First-principles data

harmonic transition-state theory on RPBE//rev-vdW-DF2 run on formation of Hhfac* and NH₂NH* from hfac* and N₂H₄* on Rh(211), Hhfac: hexafluoroacetylacetone (enol), hfac: hexafluoroacetylacetonate finished: lg(k_rev/s⁻¹) at 300 °C, site-normalised, unit coverages = 8.5
DD-PBE0 on HSE06 geometries run on ZnO (zinc oxide), Cu_{Zn}–V_{O}, charge +2, spin 1/2, about Cs symmetry, nucleus: O with 1 Cu at 1.85 Å and 3 Zn at 1.97 to 2.02 Å, 1.85 Å from the atom with the most spin, mean of 2 alike finished: ¹⁷O hyperfine coupling (A_xx + A_yy + A_zz)/3 = -13.7 MHz, ¹⁷O anisotropic hfi parameter (A∥ − a)/2 = -13.0 MHz, ¹⁷O quadrupole coupling constant = -1.18 MHz, site spin magnetisation (Voronoi-cell integration) = 0.071 electrons
r2SCAN ΔSCF on r2SCAN+rVV10 geometries run on HfO₂(1̄11) (monoclinic, hydroxylated, 2.3 terminal OH nm⁻² + 2.3 bridging OH nm⁻²), O atom (bonded to C, and to Hf of the surface) of intact adsorbed HCOOH, 0.76 nm⁻² coverage (remark: not checked against measurements; at best metastable, as a reacted form is lower) finished: E_B(O 1s) − E_B(O 1s, O bonded to C in HCOOH gas) = -1.04 eV, initial-state component of the O 1s binding energy shift with respect to O bound to C in gaseous HCOOH = 0.76 eV, final-state relaxation contribution to the O 1s chemical shift from oxygen bonded to carbon in the free HCOOH molecule = -1.80 eV
HSE06 run on diamond cubic Si [Fd-3m], interstitial Re, charge -1, spin 1, about Td symmetry, nucleus: Si with 4 Si at 2.35 to 2.38 Å and 1 Re at 2.71 Å, 2.71 Å from the atom with the most spin, mean of 6 alike (remark: sensitive to the k-mesh; rough, as it's sensitive to the k-mesh; the isotropic part lacks core polarization) finished: eigenvalue of A(²⁹Si) closest to zero = 11.8 MHz, ²⁹Si A-tensor principal component of second-largest magnitude = 13.1 MHz, largest-magnitude principal component of A(²⁹Si) = 14.0 MHz
r2SCAN run on argutite (germanium dioxide), fluorine–vacancy pair moving on the oxygen sublattice, path: the lowest for long-range travel, charge +1 (remark: a rival form or path lies close; a loosely converged saddle; not checked against measurements) finished: activation energy for migration under hydrostatic strain, volume change -1.5% = 3.800 eV, activation energy for migration under hydrostatic strain, volume change +1.5% = 3.127 eV, diffusion barrier at -2% equibiaxial strain in the (001) plane = 4.238 eV, diffusion barrier at +2% equibiaxial strain in the (001) plane = 2.716 eV, hopping barrier at ε = -1% under uniaxial stress σ ∥ [100] = 3.559 eV, hopping barrier at ε = +1% under uniaxial stress σ ∥ [100] = 3.355 eV
ωB97M-V//ωB97X-D3(BJ) run on the gas-phase dissociation SbEt⁺ → Sb⁺ + C2H5 (remark: not checked against measurements; an atom's spin-orbit lowering may be too small) finished: 0 K dissociation energy = 2.77 eV
HSE06 on r2SCAN geometries run on amorphous In-Ga oxide (In:Ga = 1:5), In atom (neighbours O at 2.13, 2.14, 2.16, 2.17, 2.22 and 2.43 Å; nearest metal Ga at 3.06 Å; 3.64 Å from the defect) at an O vacancy (charge +1; the missing O was bonded to 3 Ga; nearest metals Ga at 1.5 Å, Ga at 2.4 Å, Ga at 2.7 Å, Ga at 2.8 Å and Ga at 3.1 Å) (remark: a learned potential made the glass; it may ionize in a larger cell; this form is never the stable one in HSE06) finished: s-orbital spin population in the atom's PAW sphere = 0.004 electrons, l = 1 projected spin population in the atom's PAW augmentation sphere = 0.001 electrons, spin-up minus spin-down d occupation in the atom's PAW sphere = 0.000 electrons
r2SCAN+rVV10 run on C₂H₄ adsorbed on unsupported graphene, undissociated, 0.77 molecules/nm² finished: substrate deformation energy E_def,sub = 0.00 eV, adsorbate strain energy (distortion/interaction analysis) = 0.00 eV, interaction energy of the deformed adsorbate and surface = -0.20 eV, nonlocal dispersion component of E_ads = -0.12 eV, adsorption ΔZPE = 0.02 eV, highest harmonic ν̃ of the adsorbate = 3217 1/cm
HSE06 run on 4H-silicon carbide, As_{Si}–Hᵢ, 4H polytype, charge +1, spin 1/2, on the quasi-cubic site of Si, about Cs symmetry, nucleus: As with 3 C at 1.92 Å, part of the defect and with the most spin (remark: this charge is never the stable one) finished: quadrupole coupling constant e²qQ/h of ⁷⁵As = 10.2 MHz, η = 0.82, site spin magnetisation (Voronoi-cell integration) = 0.377 electrons, s-orbital spin population in the atom's PAW sphere = 0.070 electrons, local p-channel spin population (PAW-sphere projection) = 0.219 electrons, atomic d spin population ρ_d (PAW sphere) = -0.001 electrons
HSE06 run on hexagonal La2O3 [P-3m1], interstitial O, charge -1, spin 1/2, about C2h symmetry, nucleus: La with 8 O at 2.35 to 2.85 Å, 2.65 Å from the atom with the most spin, mean of 4 alike (remark: this charge is never the stable one; the isotropic part lacks core polarization) finished: smallest-magnitude principal value of the ¹³⁹La hyperfine tensor = -10.0 MHz, intermediate-magnitude principal value of the ¹³⁹La hyperfine tensor = -15.1 MHz, lanthanum-139 principal hyperfine constant A_zz (largest in magnitude) = -15.4 MHz
PBEsol run on α-cristobalite SiO₂(101) surface with 4.9 single silanol groups per nm², band of the C-O stretch of CO bonded to Mo (the lower in wavenumber of 2 such; 4 modes per cell) at the reacting site after the step Mo(CO)6 → Mo(CO)5* + CO, cell area 1.6 nm² (remark: the product may have lower forms) finished: mean bond length ⟨r⟩ of the stretching bonds = 1.158 angstrom
RPBE run on bcc Fe grain boundary (Σ13, symmetric tilt, plane (431), rotation axis [1̄11]) (remark: the same calculation in r2SCAN missed its lab check; the boundary has opposed moments) finished: γ_GB = 1.410 J/m2
RPBE//rev-vdW-DF2 run on *AlHI → *AlH + *I on Al₃Ti(110) (Al-terminated) (remark: the top lies below the separated reactants or products) finished: activation energy (E_a) relative to the adsorbed reactant state = 0.18 eV
r2SCAN run on TaC (tantalum carbide) [Fm3̄m], Al_{Ta} (remark: not checked against measurements) finished: E_sol(Al), μ_Al = E_bulk(Al), μ_Ta = E_bulk(Ta) = 1.54 eV
rev-vdW-DF2 run on surface reaction SiHF₃(ads) → SiHF₂(ads) + F(ads) on C49-TiSi₂(021) with Si termination (lattice parameters a < c < b) (remark: not checked against measurements) finished: reaction energy for separately adsorbed reactants and products = -0.40 eV
HSE06 on r2SCAN geometries run on amorphous In-Ga-Zn oxide (In:Ga:Zn = 2:1:1), O atom (bonded to 4 In at 2.17 to 2.26 Å), defect-free, quenched sample 3 (remark: such values missed their lab check; a learned potential made the glass) finished: nuclear quadrupole coupling constant C_Q of ¹⁷O = 2.84 MHz